First-principles data

Q: What does LAK on r2SCAN geometries give for an O atom (bonded to 3 In, 1 Ga and 1 Zn; 3.89 Å from the defect) at interstitial H (charge +1; as a hydroxyl; nearest metals Zn at 2.2 Å, Ga at 2.4 Å, In at 2.7 Å, Ga at 2.8 Å and In at 2.9 Å) in non-crystalline InGaZnO$_{4}$ (remark: such values missed their lab check; a learned potential made the glass)?
A: The quadrupole coupling C_Q of ¹⁷O is 0.89 MHz.

Q: What does LAK on r2SCAN geometries give for an O atom (bonded to 2 Ga and 1 Zn; 2.53 Å from the defect) at interstitial H (charge +1; as a hydroxyl; nearest metals Ga at 2.4 Å, Zn at 2.5 Å, Zn at 2.5 Å, Ga at 2.7 Å and Ga at 2.8 Å) in amorphous gallium-zinc oxide (2:1 Ga:Zn) (remark: such values missed their lab check; a learned potential made the glass)?
A: The quadrupole coupling C_Q of ¹⁷O is 5.44 MHz.

Q: What does LAK on r2SCAN geometries give for an O atom (bonded to 3 In; 2.87 Å from the defect) at interstitial H (charge +1; as a hydroxyl; nearest metals In at 2.6 Å, In at 2.7 Å, In at 2.8 Å, In at 2.9 Å and In at 3.1 Å) in non-crystalline In$_{2}$O$_{3}$ (remark: such values missed their lab check; a learned potential made the glass)?
A: The quadrupole coupling C_Q of ¹⁷O is 4.46 MHz.

Q: What does HSE06 on r2SCAN geometries give for an O atom (neighbours Zn at 1.91 Å (which has 4 O), Zn at 1.98 Å (4 O), In at 2.20 Å (5 O), In at 2.39 Å (6 O); 2.67 Å from the defect) at an O vacancy (charge +2; the missing O was bonded to 3 In and 1 Zn; nearest metals In at 2.2 Å, In at 2.6 Å, Zn at 2.7 Å, In at 2.7 Å and In at 3.3 Å) in amorphous In-Ga-Zn-O (In:Ga:Zn = 2:1:1) (remark: such values missed their lab check; a learned potential made the glass; includes a lasting rearrangement of the glass)?
A: The quadrupole coupling C_Q of ¹⁷O is 1.07 MHz and the field-gradient asymmetry η is 0.73.

Task: estimate the HSE06 on r2SCAN geometries result for an O atom (bonded to 2 In and 1 Ga; 3.18 Å from the defect) at interstitial H (charge +1; as a hydroxyl; nearest metals Zn at 2.4 Å, Zn at 2.4 Å, In at 2.7 Å, In at 3.4 Å and Ga at 3.5 Å) in amorphous In-Ga-Zn oxide (In:Ga:Zn = 2:2:1) (remark: such values missed their lab check; a learned potential made the glass).
Answer: quadrupole coupling C_Q of ¹⁷O 4.68 MHz

Q: What does r²SCAN give for an O atom (bonded to 2 In and 1 Ga; 3.10 Å from the defect) at an O vacancy holding one H (charge +1; as H on metal; the missing O was bonded to 1 In and 2 Ga; nearest metals Ga at 1.7 Å, In at 2.2 Å, Ga at 2.4 Å, Ga at 2.7 Å and Ga at 3.5 Å) in amorphous indium-gallium oxide (3:1 In:Ga) (remark: such values missed their lab check; a learned potential made the glass)?
A: The quadrupole coupling C_Q of ¹⁷O is -4.71 MHz and the field-gradient asymmetry η is 0.57.

Task: estimate the HSE06 on r2SCAN geometries result for an O atom (bonded to 1 In, 1 Ga and 2 Zn at 1.95 to 2.16 Å) in amorphous In-Ga-Zn-O (In:Ga:Zn = 1:1:2) (defect-free quenched configuration #4) (remark: such values missed their lab check; a learned potential made the glass).
Answer: quadrupole coupling C_Q of ¹⁷O -2.25 MHz

Task: estimate the LAK on r2SCAN geometries result for an O atom (bonded to 1 In, 1 Ga and 1 Zn; 2.93 Å from the defect) at an O vacancy holding one H (charge +1; as H on metal; the missing O was bonded to 2 In, 1 Ga and 1 Zn; nearest metals In at 2.1 Å, In at 2.3 Å, Ga at 2.3 Å, Zn at 3.0 Å and Zn at 3.4 Å) in amorphous In-Ga-Zn-O (In:Ga:Zn = 2:1:3) (remark: such values missed their lab check; a learned potential made the glass).
Answer: quadrupole coupling C_Q of ¹⁷O -2.11 MHz

Task: estimate the LAK on r2SCAN geometries result for an O atom (bonded to 3 Ga at 1.84 to 1.95 Å) in amorphous Ga-Zn oxide (Ga:Zn = 5:1) (defect-free, quenched sample 1) (remark: such values missed their lab check; a learned potential made the glass).
Answer: quadrupole coupling C_Q of ¹⁷O 4.82 MHz

Task: estimate the LAK on r2SCAN geometries result for an O atom (bonded to 1 In, 1 Ga and 1 Zn; 2.57 Å from the defect) at an O vacancy holding two H (charge 0; as two H on metals; the missing O was bonded to 1 In, 2 Ga and 1 Zn; nearest metals Ga at 1.8 Å, Ga at 2.1 Å, In at 2.1 Å, Zn at 2.6 Å and Zn at 3.6 Å) in amorphous In-Ga-Zn-O (In:Ga:Zn = 1:2:1) (remark: such values missed their lab check; a learned potential made the glass).
Answer: quadrupole coupling C_Q of ¹⁷O 4.27 MHz

Task: estimate the r²SCAN result for an O atom (bonded to 3 Ga; 3.91 Å from the defect) at interstitial H (charge +1; as a hydroxyl; nearest metals Ga at 2.4 Å, Ga at 2.5 Å, Ga at 2.6 Å, Ga at 2.7 Å and Ga at 3.2 Å) in amorphous Ga2O3 (remark: such values missed their lab check; a learned potential made the glass).
Answer: quadrupole coupling C_Q of ¹⁷O 4.94 MHz and field-gradient asymmetry η 0.61

Q: What does HSE06 on r2SCAN geometries give for an O atom (bonded to 3 In and 1 Zn; 3.44 Å from the defect) at interstitial H (charge +1; as a hydroxyl; nearest metals Zn at 2.4 Å, Zn at 2.6 Å, Zn at 2.6 Å, In at 2.7 Å and Zn at 2.8 Å) in amorphous In-Zn oxide (In:Zn = 1:2) (remark: such values missed their lab check; a learned potential made the glass)?
A: The quadrupole coupling C_Q of ¹⁷O is 2.49 MHz.